Q: What does transition-state theory on PBEsol give for a single Fe adatom at a close-packed step on vicinal Nb(110) (remark: the same calculation in r2SCAN+rVV10 missed its lab check on barriers; the adatom is metastable, as it's lower once it enters or rearranges the surface)?
A: The rate per path of descending the step by a hop (25 °C) is 7.8e-09 s⁻¹, the rate per path of descending the step by a hop (100 °C) is 0.00010 s⁻¹, the rate per path of descending the step by a hop (250 °C) is 5.3 s⁻¹ and the rate per path of descending the step by a hop (400 °C) is 2200 s⁻¹.

Task: estimate the transition-state theory on RPBE with PBEsol's prefactor result for a single In adatom at a close-packed step on vicinal Rh(100) (remark: the same calculation in r2SCAN+rVV10 missed its lab check on barriers).
Answer: rate per path of descending the step by a hop (25 °C) 550 s⁻¹, rate per path of descending the step by a hop (100 °C) 52000 s⁻¹, rate per path of descending the step by a hop (250 °C) 9.1e+06 s⁻¹ and rate per path of descending the step by a hop (400 °C) 1.6e+08 s⁻¹

Q: What does transition-state theory on PBEsol give for an adsorbed Fe monomer at a type-B step (triangular microfacet) on Pd(111) (remark: the same calculation in r2SCAN+rVV10 missed its lab check on barriers; the adatom is metastable, as it's lower once it enters or rearranges the surface)?
A: The rate per path of descending the step by a hop (25 °C) is 0.043 s⁻¹, the rate per path of descending the step by a hop (100 °C) is 26 s⁻¹, the rate per path of descending the step by a hop (250 °C) is 39000 s⁻¹ and the rate per path of descending the step by a hop (400 °C) is 2.3e+06 s⁻¹.

Q: What does transition-state theory on r2SCAN+rVV10 with RPBE's prefactor give for a single Cr adatom at an A step (with a square microfacet) of Ni(111) (remark: this method missed its lab check on barriers)?
A: The rate per path of descending the step by a hop (25 °C) is 1300 s⁻¹, the rate per path of descending the step by a hop (100 °C) is 86000 s⁻¹, the rate per path of descending the step by a hop (250 °C) is 1.1e+07 s⁻¹ and the rate per path of descending the step by a hop (400 °C) is 1.5e+08 s⁻¹.

Q: What does transition-state theory on r2SCAN+rVV10 with PBEsol's prefactor give for an adsorbed Al monomer at a type-B step (triangular microfacet) on Hf(0001) (remark: this method missed its lab check on barriers; the slab's magnetism may be an artefact)?
A: The rate per path of descending the step by a hop (25 °C) is 4.4e-05 s⁻¹, the rate per path of descending the step by a hop (100 °C) is 0.11 s⁻¹, the rate per path of descending the step by a hop (250 °C) is 870 s⁻¹ and the rate per path of descending the step by a hop (400 °C) is 120000 s⁻¹.

Task: estimate the transition-state theory on PBEsol with r2SCAN+rVV10's prefactor result for a single Fe adatom at an A step (with a square microfacet) of Cu(111) (remark: the same calculation in r2SCAN+rVV10 missed its lab check on barriers).
Answer: rate per path of descending the step by a hop (25 °C) 0.38 s⁻¹, rate per path of descending the step by a hop (100 °C) 150 s⁻¹, rate per path of descending the step by a hop (250 °C) 130000 s⁻¹ and rate per path of descending the step by a hop (400 °C) 5.5e+06 s⁻¹

Task: estimate the transition-state theory on r2SCAN+rVV10 with PBEsol's prefactor result for the isolated Cr adatom on Pt(111) at an A step (square microfacet) (remark: this method missed its lab check on barriers; the slab's magnetism may be an artefact).
Answer: rate per path of descending the step by a hop (25 °C) 120000 s⁻¹, rate per path of descending the step by a hop (100 °C) 3.6e+06 s⁻¹, rate per path of descending the step by a hop (250 °C) 1.7e+08 s⁻¹ and rate per path of descending the step by a hop (400 °C) 1.5e+09 s⁻¹

Task: estimate the transition-state theory on RPBE with PBEsol's prefactor result for a single Zr adatom at a B step (with a triangular microfacet) of Ti(0001) (remark: the same calculation in r2SCAN+rVV10 missed its lab check on barriers).
Answer: rate per path of descending the step by a hop (25 °C) 2.4e-14 s⁻¹, rate per path of descending the step by a hop (100 °C) 3.7e-09 s⁻¹, rate per path of descending the step by a hop (250 °C) 0.0031 s⁻¹ and rate per path of descending the step by a hop (400 °C) 5.9 s⁻¹

Task: estimate the transition-state theory on PBEsol with r2SCAN+rVV10's prefactor result for the isolated Mn adatom on Au(111) at an A step (square microfacet) (remark: the same calculation in r2SCAN+rVV10 missed its lab check on barriers).
Answer: rate per path of descending the step by a hop (25 °C) 370000 s⁻¹, rate per path of descending the step by a hop (100 °C) 8.5e+06 s⁻¹, rate per path of descending the step by a hop (250 °C) 3.1e+08 s⁻¹ and rate per path of descending the step by a hop (400 °C) 2.2e+09 s⁻¹

Task: estimate the transition-state theory on r2SCAN+rVV10 result for an adsorbed Ni monomer at a type-B step (triangular microfacet) on Ir(111) (remark: this method missed its lab check on barriers; the search for paths was incomplete; a saddle lies slightly off the traced path).
Answer: rate per path of descending the step by a hop (25 °C) 19000 s⁻¹, rate per path of descending the step by a hop (100 °C) 840000 s⁻¹, rate per path of descending the step by a hop (250 °C) 6.3e+07 s⁻¹ and rate per path of descending the step by a hop (400 °C) 6.9e+08 s⁻¹